First-principles data

Task: estimate the DFT (r2SCAN) result for YNi$_{4}$Al (space group F$\bar{4}$3m).
Answer: electronic DOS at the Fermi energy 0.69 per eV per atom

Task: estimate the DFT (r2SCAN) result for WRu3 (space group P-6m2).
Answer: electronic DOS at the Fermi energy 0.98 per eV per atom